With rev-vdW-DF2, we obtain for ZnPbS$_{2}$ (P4mm, No. 99) (at 1 GPa) a lattice constant a of 4.830 Å, a lattice constant c of 3.783 Å, a density of 6.334 g/cm³, a mean distance to the nearest neighbour of 2.561 Å, a shortest distance from Pb to its first shell of neighbours of 2.996 Å and a longest distance from Pb to its first shell of neighbours of 3.142 Å.